First-principles data

hexagonal InN, Ta(In) center, in the q = +2 charge state by GGA-PBEsol (remark: from a small supercell, whose images affect the defect strongly) => nearest-neighbor Ta–N distance (4 N atoms) 1.97 angstrom